We ran harmonic transition-state theory on rev-vdW-DF2 on CH₃CH₂C(a) → CH₃CHC(a) + H(a) on the Al-terminated (100) face of RuAl (remark: this method missed its lab check on barriers) and found that its log10 of the forward rate constant in s⁻¹ at 200 °C is 7.9, its log10 of the forward rate constant in s⁻¹ at 300 °C is 8.8, its log10 of the forward rate constant in s⁻¹ at 400 °C is 9.4 and its 300 °C reverse rate constant per site at unit coverages, log10(k/s⁻¹) is 8.4.
We ran harmonic transition-state theory on RPBE//rev-vdW-DF2 on the reaction CCHCHCHC* + O* → CCHCHCC* + OH* on Ru(10-15) and found that its log10 k_fwd (s⁻¹ per site, unit coverages) at 200 °C is -5.0, its log10 k_fwd (s⁻¹ per site, unit coverages) at 300 °C is -1.8, its log10 k_fwd (s⁻¹ per site, unit coverages) at 400 °C is 0.5 and its 300 °C reverse rate constant per site at unit coverages, log10(k/s⁻¹) is 2.2.
We ran harmonic transition-state theory on r²SCAN+rVV10//rev-vdW-DF2 on the reaction CH3CH* → CH2CH* + H* on Si-terminated tetragonal MoSi2(112) (remark: the same calculation in rev-vdW-DF2 missed its lab check on barriers) and found that its log10 of the forward rate constant in s⁻¹ at 200 °C is 1.7, its log10 of the forward rate constant in s⁻¹ at 300 °C is 3.6, its log10 of the forward rate constant in s⁻¹ at 400 °C is 5.0 and its 300 °C reverse rate constant per site at unit coverages, log10(k/s⁻¹) is 2.3.
When the reaction HBr* → Br* + H* on Si-terminated tetragonal WSi2(112) is calculated with harmonic transition-state theory on RPBE//rev-vdW-DF2, the log10 of the forward rate constant in s⁻¹ at 200 °C is 12.0, the log10 of the forward rate constant in s⁻¹ at 300 °C is 12.0, the log10 of the forward rate constant in s⁻¹ at 400 °C is 11.9, the 300 °C reverse rate constant per site at unit coverages, log10(k/s⁻¹) is -3.5 and the common logarithm of the reaction probability per molecule striking the surface from the gas at 300 °C is -2.8.
We ran harmonic transition-state theory on RPBE//rev-vdW-DF2 on the conversion of cyclo[CH(SiI)CHCHCHCH]* to cyclo[CH(Si)CHCHCHCH]* + I* over PtSi(011) (Si-terminated, axes chosen so that b < a < c) (remark: the saddle has no imaginary mode on a rigid slab) and found that its log10 of the forward rate constant in s⁻¹ at 200 °C is 7.8, its log10 of the forward rate constant in s⁻¹ at 300 °C is 8.6, its log10 of the forward rate constant in s⁻¹ at 400 °C is 9.2 and its 300 °C reverse rate constant per site at unit coverages, log10(k/s⁻¹) is 5.3.
We ran harmonic transition-state theory on r²SCAN+rVV10//rev-vdW-DF2 on the reaction Zn(C2H5)(acac)* → Zn(C2H5)* + acac* on Rh(111) (acac: acetylacetonate) (remark: the same calculation in rev-vdW-DF2 missed its lab check on barriers; the slab's lower magnetic state isn't used) and found that its log10 of the forward rate constant in s⁻¹ at 200 °C is 9.0, its log10 of the forward rate constant in s⁻¹ at 300 °C is 9.7, its log10 of the forward rate constant in s⁻¹ at 400 °C is 10.2, its 300 °C reverse rate constant per site at unit coverages, log10(k/s⁻¹) is 10.9 and its common logarithm of the reaction probability per molecule striking the surface from the gas at 300 °C is 0.0.
When TiN(100), N/Ti-terminated: C₂H₄* → 2 CH₂* is calculated with harmonic transition-state theory on optB88-vdW//rev-vdW-DF2 (remark: the same calculation in rev-vdW-DF2 missed its lab check on barriers), the log10 of the forward rate constant in s⁻¹ at 200 °C is -14.1, the log10 of the forward rate constant in s⁻¹ at 300 °C is -9.5, the log10 of the forward rate constant in s⁻¹ at 400 °C is -6.3, the 300 °C reverse rate constant per site at unit coverages, log10(k/s⁻¹) is 8.5 and the common logarithm of the reaction probability per molecule striking the surface from the gas at 300 °C is -20.9.
When CH₃O(a) → HCHO(a) + H(a) on the Si-terminated (110) face of Mo₃Si is calculated with harmonic transition-state theory on rev-vdW-DF2 (remark: this method missed its lab check on barriers), the log10 of the forward rate constant in s⁻¹ at 200 °C is 1.5, the log10 of the forward rate constant in s⁻¹ at 300 °C is 3.3, the log10 of the forward rate constant in s⁻¹ at 400 °C is 4.6 and the 300 °C reverse rate constant per site at unit coverages, log10(k/s⁻¹) is 10.2.
When the surface dissociation step CH₃CCH* + * → CH₃CC* + H* on Al/Ir-terminated IrAl(110) is calculated with harmonic transition-state theory on r²SCAN+rVV10//rev-vdW-DF2 (remark: the same calculation in rev-vdW-DF2 missed its lab check on barriers), the log10 of the forward rate constant in s⁻¹ at 200 °C is -1.3, the log10 of the forward rate constant in s⁻¹ at 300 °C is 1.5, the log10 of the forward rate constant in s⁻¹ at 400 °C is 3.4, the 300 °C reverse rate constant per site at unit coverages, log10(k/s⁻¹) is 3.7 and the common logarithm of the reaction probability per molecule striking the surface from the gas at 300 °C is 0.0.
We ran harmonic transition-state theory on rev-vdW-DF2 on the reaction CH2N(C)CHC* → CH2NC* + CHC* on Ni-terminated δ-Ni2Si(100) (axes b < a < c) (remark: this method missed its lab check on barriers) and found that its log10 of the forward rate constant in s⁻¹ at 200 °C is 6.8, its log10 of the forward rate constant in s⁻¹ at 300 °C is 7.9, its log10 of the forward rate constant in s⁻¹ at 400 °C is 8.8 and its 300 °C reverse rate constant per site at unit coverages, log10(k/s⁻¹) is 0.5.
When the reaction CH3N(C)CH* → CH3NC* + CH* on Ni(111) is calculated with harmonic transition-state theory on rev-vdW-DF2 (remark: this method missed its lab check on barriers), the log10 of the forward rate constant in s⁻¹ at 200 °C is 9.0, the log10 of the forward rate constant in s⁻¹ at 300 °C is 9.7, the log10 of the forward rate constant in s⁻¹ at 400 °C is 10.2 and the 300 °C reverse rate constant per site at unit coverages, log10(k/s⁻¹) is 0.9.
We ran harmonic transition-state theory on RPBE//rev-vdW-DF2 on MoF₆(ads) → MoF₅(ads) + F(ads) on the Mo(110) surface (remark: an adsorbed state has a lower form, perhaps behind a barrier; the saddle is mainly another motion than the bond's breaking) and found that its log10 of the forward rate constant in s⁻¹ at 200 °C is 10.0, its log10 of the forward rate constant in s⁻¹ at 300 °C is 10.5 and its log10 of the forward rate constant in s⁻¹ at 400 °C is 10.9.
When the elementary step NH₃(ads) + F(ads) → NH₂(ads) + HF(ads) on the Si-terminated (101̄2) surface of NbSi₂ is calculated with harmonic transition-state theory on optB88-vdW//rev-vdW-DF2 (remark: the same calculation in rev-vdW-DF2 missed its lab check on barriers), the log10 k_fwd (s⁻¹ per site, unit coverages) at 200 °C is 0.3, the log10 k_fwd (s⁻¹ per site, unit coverages) at 300 °C is 2.4, the log10 k_fwd (s⁻¹ per site, unit coverages) at 400 °C is 3.9 and the 300 °C reverse rate constant per site at unit coverages, log10(k/s⁻¹) is 6.9.
When the reaction SiCl2I2* → SiCl2I* + I* on Co/Si-terminated CoSi(100) is calculated with harmonic transition-state theory on r²SCAN+rVV10//rev-vdW-DF2 (remark: the same calculation in rev-vdW-DF2 missed its lab check on barriers; an adsorbed state has a lower form, perhaps behind a barrier; the slab's lower magnetic state isn't used), the log10 of the forward rate constant in s⁻¹ at 200 °C is 10.6, the log10 of the forward rate constant in s⁻¹ at 300 °C is 10.9 and the log10 of the forward rate constant in s⁻¹ at 400 °C is 11.2.
When SiH(CH₃)₂(ads) → Si(CH₃)₂(ads) + H(ads) on the Cu(111) surface is calculated with harmonic transition-state theory on optB88-vdW//rev-vdW-DF2 (remark: the same calculation in rev-vdW-DF2 missed its lab check on barriers), the log10 of the forward rate constant in s⁻¹ at 200 °C is 10.2, the log10 of the forward rate constant in s⁻¹ at 300 °C is 10.8, the log10 of the forward rate constant in s⁻¹ at 400 °C is 11.3 and the 300 °C reverse rate constant per site at unit coverages, log10(k/s⁻¹) is 11.5.
We ran harmonic transition-state theory on optB88-vdW//rev-vdW-DF2 on the reaction cyclo[CCCH(O)CHCHCH]* → CHCHCHCCCHO* on Ir(211) (remark: the same calculation in rev-vdW-DF2 missed its lab check on barriers) and found that its log10 of the forward rate constant in s⁻¹ at 200 °C is 5.2, its log10 of the forward rate constant in s⁻¹ at 300 °C is 6.6, its log10 of the forward rate constant in s⁻¹ at 400 °C is 7.7 and its log10(k_rev/s⁻¹) at 300 °C is 2.7.
When the surface reaction Ta(NH₃)Br₅(a) → Ta(NH₃)Br₄(a) + Br(a) on the N termination of ε-TaN(101̄1) is calculated with harmonic transition-state theory on r²SCAN+rVV10//rev-vdW-DF2 (remark: the same calculation in rev-vdW-DF2 missed its lab check on barriers; the saddle is mainly another motion than the bond's breaking), the log10 of the forward rate constant in s⁻¹ at 200 °C is 12.4, the log10 of the forward rate constant in s⁻¹ at 300 °C is 12.3, the log10 of the forward rate constant in s⁻¹ at 400 °C is 12.3 and the 300 °C reverse rate constant per site at unit coverages, log10(k/s⁻¹) is -20.0.
We ran harmonic transition-state theory on optB88-vdW//rev-vdW-DF2 on the dissociation of adsorbed ZnCl into adsorbed Zn and Cl on Co(0001) (remark: the same calculation in rev-vdW-DF2 missed its lab check on barriers; no saddle was found on the path) and found that its log10 of the forward rate constant in s⁻¹ at 200 °C is 11.4, its log10 of the forward rate constant in s⁻¹ at 300 °C is 11.7, its log10 of the forward rate constant in s⁻¹ at 400 °C is 11.9 and its 300 °C reverse rate constant per site at unit coverages, log10(k/s⁻¹) is 10.0.
We ran harmonic transition-state theory on RPBE//rev-vdW-DF2 on the surface dissociation step SiFI* + * → SiI* + F* on Ni/Si-terminated NiSi(111) (remark: the surface itself rearranges; an adsorbate has partly split) and found that its log10 of the forward rate constant in s⁻¹ at 200 °C is 4.5, its log10 of the forward rate constant in s⁻¹ at 300 °C is 5.9 and its log10 of the forward rate constant in s⁻¹ at 400 °C is 6.9.
We ran harmonic transition-state theory on r²SCAN+rVV10//rev-vdW-DF2 on MoO(H₂O)(NH)* → MoO(NH)* + H₂O* on the Mo/N-terminated β-Mo₂N(001) surface (remark: the same calculation in rev-vdW-DF2 missed its lab check on barriers) and found that its log10 of the forward rate constant in s⁻¹ at 200 °C is 6.0, its log10 of the forward rate constant in s⁻¹ at 300 °C is 7.3, its log10 of the forward rate constant in s⁻¹ at 400 °C is 8.3 and its 300 °C reverse rate constant per site at unit coverages, log10(k/s⁻¹) is 6.8.
When the elementary step ScBr* + H* ⟶ Sc* + HBr* on Al/Sc-terminated Al₃Sc(111) is calculated with harmonic transition-state theory on r²SCAN+rVV10//rev-vdW-DF2 (remark: the same calculation in rev-vdW-DF2 missed its lab check on barriers; no saddle, and the path may rise further), the log10 k_fwd (s⁻¹ per site, unit coverages) at 200 °C is -20.8, the log10 k_fwd (s⁻¹ per site, unit coverages) at 300 °C is -14.6, the log10 k_fwd (s⁻¹ per site, unit coverages) at 400 °C is -10.3 and the 300 °C reverse rate constant per site at unit coverages, log10(k/s⁻¹) is 11.0.
We ran harmonic transition-state theory on rev-vdW-DF2 on the formation of TiCl₃* and CH₃* from Ti(CH₃)Cl₃* on (021)-oriented C49-TiSi₂ with silicon termination (axis convention a < c < b) (remark: this method missed its lab check on barriers; DFT didn't follow the whole path) and found that its log10 of the forward rate constant in s⁻¹ at 200 °C is 7.3, its log10 of the forward rate constant in s⁻¹ at 300 °C is 8.1, its log10 of the forward rate constant in s⁻¹ at 400 °C is 8.6 and its common logarithm of the reaction probability per molecule striking the surface from the gas at 300 °C is -4.6.
We ran harmonic transition-state theory on rev-vdW-DF2 on the surface reaction Rh(CH₂CHCH₂)(CO)₂(ads) + H(ads) → Rh(CO)₂(ads) + CH₃CHCH₂(ads) on the Si-terminated (011) surface of MnP-type RhSi (lattice parameters b < a < c) (remark: this method missed its lab check on barriers; only an estimate, as no saddle converged) and found that its log10 k_fwd (s⁻¹ per site, unit coverages) at 200 °C is 9.5, its log10 k_fwd (s⁻¹ per site, unit coverages) at 300 °C is 10.2, its log10 k_fwd (s⁻¹ per site, unit coverages) at 400 °C is 10.7 and its 300 °C reverse rate constant per site at unit coverages, log10(k/s⁻¹) is 5.5.
We ran harmonic transition-state theory on optB88-vdW//rev-vdW-DF2 on the reaction Al(C2H5)2(Cp)* → Al(C2H5)2* + (Cp)* on Al-terminated Al3Ta(110) (remark: the same calculation in rev-vdW-DF2 missed its lab check on barriers) and found that its log10 of the forward rate constant in s⁻¹ at 200 °C is 11.1, its log10 of the forward rate constant in s⁻¹ at 300 °C is 11.4, its log10 of the forward rate constant in s⁻¹ at 400 °C is 11.7, its 300 °C reverse rate constant per site at unit coverages, log10(k/s⁻¹) is 5.5 and its common logarithm of the reaction probability per molecule striking the surface from the gas at 300 °C is 0.0.